{"compound": "MoCrTa2P4", "space_group": "Pm", "method": "r²SCAN", "remark": "doubtful: it includes the strain energy of another functional's geometry", "E_form [eV/atom]": -0.65}
{"compound": "Heusler AlRu2Ti", "space_group": "Fm-3m", "method": "MACE-MPA-0 (machine-learned potential)", "longitudinal sound velocity vl (polycrystalline) [km s⁻¹]": 6.475, "transverse elastic wave velocity in the polycrystal [km s⁻¹]": 3.599, "elastic Debye temperature θD [K]": 492.3}
{"compound": "cubic SnCsBr3", "space_group": "Pm-3m", "system": "-1% biaxial strain in the (110) plane", "method": "PET-OMAD-S (machine-learned potential)", "E_strained − E_unstrained [meV per atom]": 0.854, "average in-plane stress (tensile positive) [GPa]": -0.361}
{"compound": "GaZnNi2", "space_group": "Pmm2", "system": "-0.75% uniaxial strain along [001]", "method": "GGA-PBE", "longest Ga bond length in the first coordination shell [Å]": 3.037, "average strain perpendicular to the loading direction [%]": 0.404}
{"compound": "B3 ZnO", "method": "GGA-PBEsol", "E_form [eV/atom]": -1.48, "expt.": "ZnO (P63mc): formation enthalpy -1.8161 eV/atom (single crystal, 298.15 K, calorimetry)"}
{"compound": "SiTi", "space_group": "Fm-3m", "system": "-1% biaxial strain in the (001) plane", "method": "r²SCAN", "lowest ω_opt(Γ) (< 0 if imaginary) [cm⁻¹]": 393.0}
{"compound": "SnTiSr2O6", "space_group": "Fm-3m", "system": "at 6 GPa", "method": "HSE", "calculated Eg^dir [eV]": 4.888}
{"compound": "In4Bi2SeTe8", "space_group": "Cm", "method": "PET-OMat-S+D3(BJ) (machine-learned potential)", "incompressibility [GPa]": 36}